Simulation summary

Formula; Space group; Case; Theory; Remark; Result
SiO2/4H-SiC structure with polar interfaces; -; "O atom (bonded to 2 Si at 1.61 Å with an angle of 160°; 3.1 Å from the defect's centre; 4.1 Å into the amorphous SiO2 from the interface at the Si face (0001) of 4H-SiC) at a C dangling bond (backed by three Si, a C adatom over a second-layer C) with added F (charge 0; 1.1 Å into the amorphous SiO2 from the interface at the Si face (0001) of 4H-SiC) in a stack"; HSE06 ΔSCF; "atoms' shifts narrowly missed their lab check; one small model of the interface"; O 1s core-level shift with respect to the mean binding energy in the interior of a-SiO2 without the defect -0.38 eV
SiO2 on polar GaN surfaces; -; "O atom (bonded to 2 Si at 1.61 to 1.63 Å with an angle of 143°; 4.8 Å from the defect's centre; 3.2 Å into the amorphous SiO2 from the interface at the Ga face (0001) of GaN) at an O vacancy (charge 0; 1.2 Å into the amorphous SiO2 from the interface at the Ga face (0001) of GaN) in a stack"; r²SCAN ΔSCF on HSE06 geometries; "atoms' shifts narrowly missed their lab check; one small model of the interface"; change in the same atom's O 1s binding energy on introducing the defect 0.05 eV
amorphous InGaZnO4 (cooled at 3 K/ps); -; "O atom (of a hydroxyl; neighbours In at 2.19 Å (which has 5 O), In at 2.19 Å (6 O), In at 2.30 Å (5 O); H at 0.974 Å; 0.97 Å from the defect) at an O vacancy holding two H (charge +2; as one H on metal and a hydroxyl; the missing O was bonded to 2 In and 1 Zn; nearest metals In at 2.1 Å, Zn at 2.1 Å, In at 2.2 Å, Ga at 2.9 Å and Zn at 3.4 Å)"; LAK ΔSCF on r²SCAN geometries; "a learned potential made the glass; without the cell's charged background, about 0.2 eV higher per unit of positive charge"; O 1s core-level shift (CLS) from the mean O binding energy in the pristine film 1.88 eV
monoclinic ZrO2; P21/c; Al on Zr's site next to interstitial H, charge 0, atom: O with 3 Zr at 2.06 to 2.13 Å, 2.9 Å from the defect; PBEsol ΔSCF on r²SCAN geometries; such values missed their lab check; "ΔEB(O 1s) relative to the same site in the perfect lattice -0.54 eV; O 1s core-level binding energy shift relative to the average over O sites in the perfect crystal -0.32 eV"
amorphous In-Ga oxide (In:Ga = 1:1); -; O atom (neighbours Ga at 1.80 Å (which has 4 O), In at 2.14 Å (6 O), In at 2.22 Å (6 O)), defect-free, quenched sample 4; LAK ΔSCF on r²SCAN geometries; "not checked against measurements; a learned potential made the glass"; O 1s core-level shift (CLS) from the mean O binding energy in the pristine film -0.64 eV
TiN(001)/monoclinic HfO2(010)/TiN(001) capacitor with excess oxygen (3.7 atoms/nm²); -; "O atom (bonded to 3 Hf at 2.00 to 2.13 Å; 2.8 Å from the defect's centre; 4.2 Å into the monoclinic HfO2(010) from the electrode's outer plane) at F on O's site (2.0 Å into the monoclinic HfO2(010) from the electrode's outer plane) in a stack"; r²SCAN ΔSCF; "atoms' shifts narrowly missed their lab check; one small model of the interface"; change in the same atom's O 1s binding energy on introducing the defect 0.20 eV
am-In2O3; -; "O atom (neighbours In at 2.11 Å (which has 5 O), In at 2.26 Å (5 O), In at 2.26 Å (5 O), In at 2.62 Å (6 O); 2.75 Å from the defect) at an O vacancy (charge 0; the missing O was bonded to 3 In; nearest metals In at 1.5 Å, In at 2.0 Å, In at 2.3 Å, In at 3.4 Å and In at 3.6 Å)"; HSE06 ΔSCF on r²SCAN geometries; "not checked against measurements; a learned potential made the glass; it may ionize in a larger cell"; O 1s core-level shift (CLS) from the mean O binding energy in the pristine film -0.09 eV
amorphous Al2O3 on amorphous In3GaZn2O8; -; "O atom (bonded to 1 Sn at 2.11 Å and 2 In at 2.15 to 2.22 Å; bonded to the added Sn; 6.7 Å into the amorphous In3GaZn2O8 from the interface) at Sn on In's site with added H (charge +2; 7.1 Å into the amorphous In3GaZn2O8 from the interface) in a stack"; PBEsol ΔSCF on HSE06 geometries; "atoms' shifts narrowly missed their lab check; one small model of the interface"; "change in the same atom's O 1s binding energy on introducing the defect 0.96 eV; initial-state component of the O 1s CLS vs. the same atom in the defect-free cell 0.94 eV; O 1s chemical shift due to final-state effects, relative to the same atom in the defect-free system 0.02 eV"
alpha-quartz silica; #154; tin–vacancy defect pair (Sn_Si–V_O), charge +2, atom: O with 3 Si at 1.77 to 1.84 Å, 1.8 Å from the defect; r²SCAN ΔSCF; "such values missed their lab check; an unsure alignment"; "ΔBE(O 1s) vs. defect-free bulk 3.39 eV; initial-state O 1s binding-energy shift with respect to the pristine crystal 3.82 eV"
Si(001) with an overlayer of SiO2 (model 3); -; "O atom (bonded to 3 Si at 1.75 to 1.82 Å; 2.1 Å from the defect's centre; 2.1 Å into the Si from the interface) at a regular Si-Si bond with added H (charge +1; 1.1 Å into the Si from the interface) in a stack"; r²SCAN ΔSCF on HSE06 geometries; "atoms' shifts narrowly missed their lab check; one small model of the interface; the named bond stays whole, and another breaks"; change in the same atom's O 1s binding energy on introducing the defect 2.12 eV
β-Ga2O3; C2/m; Bi on Ga's site, charge 0, on the Ga site with 6 O at 1.94 to 2.07 Å, atom: O with 2 Ga at 1.81 Å and 1 Bi at 2.22 Å, 2.2 Å from the defect; HSE06 ΔSCF on r²SCAN geometries; such values missed their lab check; "ΔEB(O 1s) relative to the same site in the perfect lattice -0.58 eV; O 1s core-level binding energy shift relative to the average over O sites in the perfect crystal -0.45 eV"
orthorhombic Hf0.5Zr0.5O2(100)/amorphous SiO2 stack; -; "O atom (bonded to 2 Zr at 2.02 to 2.11 Å and 1 Hf at 2.13 Å; 3.2 Å from the defect's centre; 1.9 Å into the orthorhombic Hf0.5Zr0.5O2 from the interface) at an O vacancy (charge -2; 0.3 Å into the orthorhombic Hf0.5Zr0.5O2 from the interface) in a stack"; PBEsol ΔSCF on HSE06 geometries; "atoms' shifts narrowly missed their lab check; one small model of the interface; the alloy is an ordered stand-in"; "change in the same atom's O 1s binding energy on introducing the defect -0.45 eV; initial-state component of the O 1s CLS vs. the same atom in the defect-free cell -0.33 eV; O 1s chemical shift due to final-state effects, relative to the same atom in the defect-free system -0.12 eV"
bilayer of a-Al2O3 on top of a-InGaZnO4; -; "O atom (bonded to 1 Ga at 1.82 Å, 1 Al at 1.82 Å and 1 In at 2.15 Å; 2.6 Å from the defect's centre; 0.2 Å into the amorphous Al2O3 from the interface) at an O vacancy with added N (charge -1; 2.6 Å into the amorphous Al2O3 from the interface) in a stack"; HSE06 ΔSCF; "atoms' shifts narrowly missed their lab check; one small model of the interface; includes a wider rearrangement of the stack"; change in the same atom's O 1s binding energy on introducing the defect -0.11 eV
a-In–Ga–Zn–O with cation ratio In:Ga:Zn = 3:1:2; -; "O atom (neighbours Ga at 1.82 Å (which has 4 O), Zn at 1.92 Å (4 O), Zn at 1.94 Å (3 O); 3.19 Å from the defect) at interstitial H (charge -1; as H on metal; nearest metals Zn at 1.6 Å, In at 2.1 Å, Zn at 2.6 Å, Zn at 2.7 Å and Zn at 3.1 Å)"; LAK ΔSCF on r²SCAN geometries; "not checked against measurements; a learned potential made the glass; usually not the lowest form at this charge; without the cell's charged background, about 0.2 eV higher per unit of positive charge"; O 1s core-level shift (CLS) from the mean O binding energy in the pristine film 0.06 eV
orthorhombic Hf0.5Zr0.5O2 between TiN(111) electrodes with 5.6 more O per nm²; -; "O atom (bonded to 3 Ti at 2.09 to 2.40 Å and 2 Zr at 2.21 to 2.28 Å; 1.4 Å outside the electrode's outer plane that the polarization points away from) in a stack"; LAK ΔSCF on r²SCAN geometries; "atoms' shifts narrowly missed their lab check; one small model of the interface; the oxide has a head-to-head domain wall; the shift's zero is unsure by a few tenths of an eV"; O 1s binding energy shift with respect to the average peak position in orthorhombic Hf0.5Zr0.5O2 at 3–5.5 Å from the metal -0.45 eV
hydroxylated monoclinic HfO2(-111), with 2.3 terminal OH and 2.3 bridging OH per nm²; -; "O atom (in C2F3O2; bonded to C, and to Hf of the surface; one of 2 alike) of the adsorbed product of the step OH* + CF3COOH → O2CCF3* + H2O, coverage 0.76 per nm²"; HSE06 ΔSCF on r²SCAN+rVV10 geometries; "not checked against measurements; the product may have lower forms"; O 1s binding energy shift relative to O bonded to C in gas-phase CF3COOH -1.86 eV
amorphous In-Zn oxide (In:Zn = 1:5); -; "hydroxyl's O at interstitial H (charge -1; with two electrons trapped on metals)"; HSE06 ΔSCF on r²SCAN geometries; "a learned potential made the glass; without the cell's charged background, about 0.2 eV higher per unit of positive charge; most sites may ionize in a larger cell; some sites include a lasting rearrangement of the glass; most sites are probably less stable than at charge +1"; "avg. ΔBE(O 1s) (8 sites, vs. mean O BE of the defect-free film) 0.99 eV; ΔBE(O 1s) relative to the O mean in the defect-free film (min of 8 sites) 0.09 eV; O 1s BE shift vs. the defect-free film's O mean (highest of 8 sites) 1.49 eV; site-averaged oxygen 1s core-electron binding energy shift (ΔCEBE) for the 3 sites bonded to 1 indium and 2 zinc atoms, relative to the oxygen mean in the defect-free film 1.18 eV; site-averaged O 1s CLS in 3-fold zinc coordination (3 sites, site BE minus mean O BE in the defect-free film) 0.99 eV"
clean Si(100)-p(2×2) with buckled dimers; -; O atom (bonded to N, and to Si of the surface) of intact adsorbed Co(CO)3(NO), adsorbate coverage of 0.85 per nm²; r²SCAN ΔSCF on r²SCAN+rVV10 geometries; "not checked against measurements; less sure, as electrons probably drifted into a level that the hole pulls down"; "O 1s binding energy shift relative to O bonded to N in gas-phase Co(CO)3(NO) -3.88 eV; final-state term of ΔBE(O 1s) vs. gas-phase Co(CO)3(NO) (reference O bonded to N) -1.82 eV"
amorphous InZnO_x (In/Zn = 1/2); -; "O atom (neighbours In at 2.07 Å (which has 5 O), In at 2.16 Å (6 O), In at 2.19 Å (5 O), In at 2.24 Å (5 O); 2.63 Å from the defect) at interstitial H (charge -1; as H on metal; nearest metals In at 1.9 Å, In at 1.9 Å, In at 3.1 Å, Zn at 3.1 Å and Zn at 3.2 Å)"; LAK ΔSCF on r²SCAN geometries; "not checked against measurements; a learned potential made the glass; usually not the lowest form at this charge; without the cell's charged background, about 0.2 eV higher per unit of positive charge"; O 1s core-level shift (CLS) from the mean O binding energy in the pristine film -0.02 eV
amorphous Al2O3 on bixbyite In2O3(001); -; "O atom (bonded to 3 Al at 1.78 to 2.06 Å; 2.2 Å from the defect's centre; 5.4 Å into the amorphous Al2O3 from the interface) at interstitial H (charge +1; 4.2 Å into the amorphous Al2O3 from the interface) in a stack"; HSE06 ΔSCF; "atoms' shifts narrowly missed their lab check; one small model of the interface; includes a wider rearrangement of the stack"; change in the same atom's O 1s binding energy on introducing the defect 0.78 eV
amorphous Al2O3 on β-Ga2O3(-201); -; "O atom (bonded to 1 H at 1.07 Å and 3 Ga at 1.92 to 2.09 Å; bonded to the added H; 3.7 Å into the β-Ga2O3 from the interface) at an O vacancy with added H (charge +3; 4.6 Å into the β-Ga2O3 from the interface) in a stack"; HSE06 ΔSCF; "atoms' shifts narrowly missed their lab check; one small model of the interface; the glass has partly ordered; includes a wider rearrangement of the stack; atoms move off their sites; the passivant doesn't stay bonded at the defect"; change in the same atom's O 1s binding energy on introducing the defect 2.30 eV
a-In–Ga–Zn–O with cation ratio In:Ga:Zn = 1:1:2; -; O atom (of those within 4 Å) whose 1s level changes most at an O vacancy holding two H (charge 0); LAK ΔSCF on r²SCAN geometries; "not checked against measurements; a learned potential made the glass; some sites include a lasting rearrangement of the glass"; "avg. ΔBE(O 1s) (5 sites, vs. mean O BE of the defect-free film) -0.10 eV; ΔBE(O 1s) relative to the O mean in the defect-free film (min of 5 sites) -0.82 eV; O 1s BE shift vs. the defect-free film's O mean (highest of 5 sites) 0.34 eV; site-to-site variation (1σ) in the O 1s core-level shift across 5 sites 0.50 eV"
clean NiSi(010) slab (Miller indices referred to the Pnma cell with b shortest); -; O atom (bonded to C, and to Si of the surface) of intact adsorbed COS, adsorbate coverage of 0.89 per nm²; RPBE ΔSCF on r²SCAN+rVV10 geometries; "not checked against measurements; the thin slab distorts; the surface is metastable, as it has a lower form"; O 1s binding energy shift relative to O bonded to C in gas-phase COS (work function of the adsorbate-free surface added) -3.98 eV
ordered Hf0.5Zr0.5O2; #7; aluminum–vacancy defect pair (Al_Hf–V_O), polar orthorhombic phase, Hf and Zr in alternate (001) planes, charge -1, on the O site with 2 Hf at 2.13 to 2.25 Å and 2 Zr at 2.13 to 2.26 Å, atom: O with 1 Al at 1.93 Å, 2 Zr at 2.06 to 2.26 Å and 1 Hf at 2.57 Å, 1.9 Å from the defect; r²SCAN ΔSCF; such values missed their lab check; "ΔEB(O 1s) relative to the same site in the perfect lattice -0.52 eV; O 1s core-level binding energy shift relative to the average over O sites in the perfect crystal -0.30 eV; initial-state contribution to the O 1s core-level shift relative to the same site in the perfect crystal -0.49 eV; screening contribution to the O 1s binding-energy shift with respect to the corresponding site in the pristine crystal -0.03 eV"